Ge3C in P-4m2 ((110)-plane biaxial strain: -1.2%) was studied in DFT (PBE), where its electronic density of states near the Fermi level (within about 0.2 eV) equals 0.059 states/eV per atom.
δ-tungsten mononitride in P-6m2 was studied in optB88-vdW, where its electronic density of states near the Fermi level (within about 0.2 eV) equals 0.529 states/eV per atom, its Fermi velocity averaged over the Fermi surface equals 6.858 10⁵ m/s and its ΔE relative to the WZ phase equals -0.92 meV/atom.
GeOSe in P4/nmm (keeping the ZrOSe lattice) was studied in DFT (PBE), where its electronic density of states near the Fermi level (within about 0.2 eV) equals 0.482 states/eV per atom, its C11 equals 89.64 GPa, its C12 equals 89.87 GPa, its C13 equals 124.7 GPa, its C33 equals 88.94 GPa and its C44 equals -45.45 GPa.
Within PBE+D3(BJ), IrTe2 in P-3m1 (+1.5% biaxial strain in the (11-20) plane, other dimensions held) is found to have an electronic density of states near the Fermi level (within about 0.2 eV) of 0.590 states/eV per atom, a Fermi velocity averaged over the Fermi surface of 5.680 10⁵ m/s, a strain energy per atom of 4.830 meV/atom and a mean in-plane stress (negative in compression) of 2.066 GPa.
ordered HfSe0.5Te1.5 in P3m1 (keeping the W2SeTe3 lattice) was studied in optB88-vdW, where its electronic density of states near the Fermi level (within about 0.2 eV) equals 0.755 states/eV per atom.
gamma-titanium monohydride in P42/mmc (under biaxial strain of +2.4% in the (001) plane, other dimensions fixed) was studied in r2SCAN meta-GGA, where its electronic density of states near the Fermi level (within about 0.2 eV) equals 0.513 states/eV per atom, its Fermi velocity averaged over the Fermi surface equals 2.709 10⁵ m/s, its strain energy per atom equals 9.314 meV/atom and its mean in-plane stress (negative in compression) equals 6.292 GPa.
Within optB88-vdW, VPtTe4 in P2/m (+2.25% shear deformation between [100] and [010]) is found to have an electronic density of states near the Fermi level (within about 0.2 eV) of 0.615 states/eV per atom, a spin polarisation near the Fermi level of 48.56 % and a largest atomic spin magnetic moment of 1.843 μB.
Within revPBE, L10 PtZn in P4/mmm ((001)-plane biaxial strain: +1%) is found to have an electronic density of states near the Fermi level (within about 0.2 eV) of 0.207 states/eV per atom and a Fermi velocity averaged over the Fermi surface of 11.29 10⁵ m/s.
Within DFT-LDA, Ni6Si2Ge in P-6 is found to have an electronic density of states near the Fermi level (within about 0.2 eV) of 0.296 states/eV per atom.
TiTaNbN3 in Imm2 ((010)-plane biaxial strain: +2.4%) was studied in DFT (PBE), where its electronic density of states near the Fermi level (within about 0.2 eV) equals 0.350 states/eV per atom.
VRhCd2 in Fm-3m was studied in r2SCAN meta-GGA (remark: doubtful), where its electronic density of states near the Fermi level (within about 0.2 eV) equals 1.274 states/eV per atom and its Fermi velocity averaged over the Fermi surface equals 1.299 10⁵ m/s.
IrRhNiAl3 in P4mm was studied in r2SCAN meta-GGA, where its electronic density of states near the Fermi level (within about 0.2 eV) equals 0.398 states/eV per atom.